| crystal | space group | functional | remark | result |
|---|---|---|---|---|
| B2InO6Y | R-3 | r²SCAN | - | slope of Eg versus pressure 57.0 meV/GPa; calculated hydrostatic deformation potential of the gap (dE_g/dlnV) -8.79 eV; calculated change in the smallest direct energy gap per unit volumetric strain -9.09 eV; bulk modulus 154 GPa |
| AgCrO8S2 | C2/m | r2SCAN+U | - | slope of Eg versus pressure 15.5 meV/GPa; calculated hydrostatic deformation potential of the gap (dE_g/dlnV) -0.58 eV; calculated change in the smallest direct energy gap per unit volumetric strain -0.37 eV; logarithmic volume derivative of the magnetic moment 0.01; bulk modulus 37.2 GPa |
| Nd(HCO2)3 | R3m | r²SCAN | 4f levels left out | slope of Eg versus pressure -14.3 meV/GPa; calculated hydrostatic deformation potential of the gap (dE_g/dlnV) 1.19 eV; calculated change in the smallest direct energy gap per unit volumetric strain 1.11 eV; bulk modulus 83.4 GPa |
| half-Heusler ScPtSb | F-43m | r²SCAN | - | slope of Eg versus pressure 9.4 meV/GPa; calculated hydrostatic deformation potential of the gap (dE_g/dlnV) -1.16 eV; calculated change in the smallest direct energy gap per unit volumetric strain -8.43 eV; bulk modulus 124 GPa |
| AsPSnZn | I212121 | r²SCAN | - | slope of Eg versus pressure 74.5 meV/GPa; calculated hydrostatic deformation potential of the gap (dE_g/dlnV) -5.05 eV; calculated change in the smallest direct energy gap per unit volumetric strain -5.05 eV; bulk modulus 67.8 GPa |
| CoCrLa2O6 | R-3 | r2SCAN+U | - | slope of Eg versus pressure 2.0 meV/GPa; calculated hydrostatic deformation potential of the gap (dE_g/dlnV) -0.38 eV; calculated change in the smallest direct energy gap per unit volumetric strain -0.38 eV; logarithmic volume derivative of the magnetic moment 0.99; bulk modulus 188 GPa |
| C8H6Cl3NO | Pc | r2SCAN+rVV10 | - | slope of Eg versus pressure -167 meV/GPa; calculated hydrostatic deformation potential of the gap (dE_g/dlnV) 2.29 eV; calculated change in the smallest direct energy gap per unit volumetric strain 0.77 eV; bulk modulus 13.7 GPa |
| SrTiH5 | Pnma | r²SCAN | - | slope of Eg versus pressure -31.8 meV/GPa; calculated hydrostatic deformation potential of the gap (dE_g/dlnV) 1.50 eV; calculated change in the smallest direct energy gap per unit volumetric strain 1.21 eV; logarithmic volume derivative of the magnetic moment 1.02; bulk modulus 47.1 GPa |
| O9Sr2V3 | P21/c | r2SCAN+U | - | slope of Eg versus pressure -26.0 meV/GPa; calculated hydrostatic deformation potential of the gap (dE_g/dlnV) 2.26 eV; calculated change in the smallest direct energy gap per unit volumetric strain 2.26 eV; logarithmic volume derivative of the magnetic moment 0.23; bulk modulus 86.9 GPa |
| Br3CdTl | Pnma | r2SCAN+rVV10 | - | slope of Eg versus pressure -74.9 meV/GPa; calculated hydrostatic deformation potential of the gap (dE_g/dlnV) 2.02 eV; calculated change in the smallest direct energy gap per unit volumetric strain 2.10 eV; bulk modulus 27.0 GPa |
| FeLiO10Se4 | Pnc2 | r2SCAN+U | - | slope of Eg versus pressure 20.4 meV/GPa; calculated hydrostatic deformation potential of the gap (dE_g/dlnV) -1.14 eV; calculated change in the smallest direct energy gap per unit volumetric strain -1.15 eV; logarithmic volume derivative of the magnetic moment 0.00; bulk modulus 55.9 GPa |
| ZnHPO4·H2O | P-1 | r2SCAN+rVV10 | - | slope of Eg versus pressure 51.9 meV/GPa; calculated hydrostatic deformation potential of the gap (dE_g/dlnV) -2.91 eV; calculated change in the smallest direct energy gap per unit volumetric strain -2.94 eV; bulk modulus 56.1 GPa |
| AgGaSTe | I212121 | r2SCAN+rVV10 | - | slope of Eg versus pressure 39.2 meV/GPa; calculated hydrostatic deformation potential of the gap (dE_g/dlnV) -2.09 eV; calculated change in the smallest direct energy gap per unit volumetric strain -3.48 eV; bulk modulus 53.3 GPa |
| BGaO3 | Pnma | r²SCAN | - | slope of Eg versus pressure 61.4 meV/GPa; calculated hydrostatic deformation potential of the gap (dE_g/dlnV) -12.3 eV; calculated change in the smallest direct energy gap per unit volumetric strain -12.3 eV; bulk modulus 201 GPa |
| C9H9ClCuN5 | P-1 | r2SCAN+rVV10 | - | slope of Eg versus pressure -165 meV/GPa; calculated hydrostatic deformation potential of the gap (dE_g/dlnV) 2.33 eV; calculated change in the smallest direct energy gap per unit volumetric strain 2.37 eV; bulk modulus 14.1 GPa |
| MgFe(SeO4)2 | I-4m2 | r2SCAN+U | - | slope of Eg versus pressure -24.9 meV/GPa; calculated hydrostatic deformation potential of the gap (dE_g/dlnV) 2.14 eV; calculated change in the smallest direct energy gap per unit volumetric strain 1.87 eV; logarithmic volume derivative of the magnetic moment 0.02; bulk modulus 85.8 GPa |
| Ba3SeTe2 | Immm | r2SCAN+rVV10 | - | slope of Eg versus pressure -56.0 meV/GPa; calculated hydrostatic deformation potential of the gap (dE_g/dlnV) 1.94 eV; calculated change in the smallest direct energy gap per unit volumetric strain 2.13 eV; bulk modulus 34.6 GPa |
| BaO11Ta2V2 | R-3m | r²SCAN | - | slope of Eg versus pressure 13.1 meV/GPa; calculated hydrostatic deformation potential of the gap (dE_g/dlnV) -1.20 eV; calculated change in the smallest direct energy gap per unit volumetric strain -1.22 eV; bulk modulus 91.6 GPa |
| CaGa2S4 | Cccm | r²SCAN | - | slope of Eg versus pressure -3.4 meV/GPa; calculated hydrostatic deformation potential of the gap (dE_g/dlnV) 0.14 eV; calculated change in the smallest direct energy gap per unit volumetric strain -0.59 eV; bulk modulus 41.9 GPa |
| CsNdO2 | P63/mmc | r²SCAN | 4f levels left out | slope of Eg versus pressure 10.5 meV/GPa; calculated hydrostatic deformation potential of the gap (dE_g/dlnV) -0.79 eV; calculated change in the smallest direct energy gap per unit volumetric strain -0.65 eV; bulk modulus 75.2 GPa |
| CuOP2Y2 | C2/m | r²SCAN | - | slope of Eg versus pressure -11.5 meV/GPa; calculated hydrostatic deformation potential of the gap (dE_g/dlnV) 1.15 eV; calculated change in the smallest direct energy gap per unit volumetric strain 0.96 eV; bulk modulus 99.7 GPa |
| O24P6Ti3W | R3 | r²SCAN | - | slope of Eg versus pressure 24.4 meV/GPa; calculated hydrostatic deformation potential of the gap (dE_g/dlnV) -1.55 eV; calculated change in the smallest direct energy gap per unit volumetric strain -1.99 eV; bulk modulus 63.4 GPa |
| B6BiFeO18Sr6 | R-3 | r2SCAN+U | - | slope of Eg versus pressure -22.2 meV/GPa; calculated hydrostatic deformation potential of the gap (dE_g/dlnV) 1.82 eV; calculated change in the smallest direct energy gap per unit volumetric strain 1.78 eV; logarithmic volume derivative of the magnetic moment 0.01; bulk modulus 81.9 GPa |
| AgBS2 | R3c | r²SCAN | - | slope of Eg versus pressure 25.5 meV/GPa; calculated hydrostatic deformation potential of the gap (dE_g/dlnV) -0.69 eV; calculated change in the smallest direct energy gap per unit volumetric strain 0.01 eV; bulk modulus 27.1 GPa |
| BaTe2 | C2/m | r2SCAN+rVV10 | - | slope of Eg versus pressure -22.4 meV/GPa; calculated hydrostatic deformation potential of the gap (dE_g/dlnV) 0.42 eV; calculated change in the smallest direct energy gap per unit volumetric strain 2.45 eV; bulk modulus 18.8 GPa |
| CsMnCl3·2H2O | Pcca | r2SCAN+U | - | slope of Eg versus pressure 98.4 meV/GPa; calculated hydrostatic deformation potential of the gap (dE_g/dlnV) -1.79 eV; calculated change in the smallest direct energy gap per unit volumetric strain -1.79 eV; logarithmic volume derivative of the magnetic moment 0.01; bulk modulus 18.2 GPa |
| Au2Cs2Te4Zr | C222 | r2SCAN+rVV10 | - | slope of Eg versus pressure -71.5 meV/GPa; calculated hydrostatic deformation potential of the gap (dE_g/dlnV) 1.90 eV; calculated change in the smallest direct energy gap per unit volumetric strain 0.81 eV; bulk modulus 26.6 GPa |
| CsTm(SeO3)Cl2 | P21/c | r²SCAN | 4f levels left out | slope of Eg versus pressure -52.6 meV/GPa; calculated hydrostatic deformation potential of the gap (dE_g/dlnV) 1.11 eV; calculated change in the smallest direct energy gap per unit volumetric strain 1.00 eV; bulk modulus 21.1 GPa |
| BNdO3 | Pnma | r²SCAN | 4f levels left out | slope of Eg versus pressure 22.4 meV/GPa; calculated hydrostatic deformation potential of the gap (dE_g/dlnV) -2.69 eV; calculated change in the smallest direct energy gap per unit volumetric strain -2.69 eV; bulk modulus 120 GPa |
| HInO4Se | P-1 | r²SCAN | - | slope of Eg versus pressure 87.6 meV/GPa; calculated hydrostatic deformation potential of the gap (dE_g/dlnV) -3.64 eV; calculated change in the smallest direct energy gap per unit volumetric strain -3.64 eV; bulk modulus 41.5 GPa |
| C3KMnN3 | P21/c | r²SCAN | - | slope of Eg versus pressure -118 meV/GPa; calculated hydrostatic deformation potential of the gap (dE_g/dlnV) 3.09 eV; calculated change in the smallest direct energy gap per unit volumetric strain 2.28 eV; logarithmic volume derivative of the magnetic moment 0.21; bulk modulus 26.2 GPa |
| Ca4CrN4 | P-1 | r²SCAN | - | slope of Eg versus pressure 6.1 meV/GPa; calculated hydrostatic deformation potential of the gap (dE_g/dlnV) -0.59 eV; calculated change in the smallest direct energy gap per unit volumetric strain 0.75 eV; logarithmic volume derivative of the magnetic moment 0.38; bulk modulus 97.1 GPa |